Computed values

Crystal & Symmetry & System & Theory & Remark & Result \\
\hline
BaAg2Ge2 & I4/mmm & r2SCAN structure & HSE06 + Boltzmann transport with a constant mean free path & not checked against measurements & transverse orbital magnetoresistance Δρ/ρ (averaged over three axes, with field times mean free path at 100 T nm) 0.65 %; transverse orbital magnetoresistance Δρ/ρ (averaged over three axes, with field times mean free path at 1000 T nm) 25 %; longitudinal orbital magnetoresistance Δρ/ρ (averaged over three axes, with field times mean free path at 100 T nm) 0.28 %; longitudinal orbital magnetoresistance Δρ/ρ (averaged over three axes, with field times mean free path at 1000 T nm) 10 % \\
polar orthorhombic (Pca21) Hf0.5Zr0.5O2 with Sc on 6.25% of the cation sites and compensating vacancies on 1.56% of the O sites & - & biaxially strained (+3%) (111) film, single Hf15Zr15Sc2O63 SQS, coherent polarization reversal by exchange of the polar and nonpolar spacer layers & r2SCAN meta-GGA & not checked against measurements & energy of the reversed state relative to the start, with the dopants left in place -1.7 meV per formula unit; spontaneous polarization (half the charge switched along c) 36.2 μC/cm² \\
the gas-phase insertion MoOCl3 + SiH2 → MoO(SiH2Cl)Cl2 & - & - & ωB97X-D3(BJ) & - & Mo-Cl distance (reacting bond in the first reactant) 2.24 Å; Mo-Cl Mayer bond order (reacting bond in the first reactant) 1.09; Hirshfeld charge on the Mo in the first reactant 0.76 e \\
adsorbed ZrCl4 on clean TiN(100) & - & coverage 0.86 × 10¹⁴ cm⁻², molecular state & rev-vdW-DF2 & the same calculation in r2SCAN+rVV10 missed its lab check & adsorption energy (negative if bound) -3.39 eV \\